At the r2SCAN level, PtCu (P4/nmm) shows a mean atomic volume of 13.4 Å3/atom.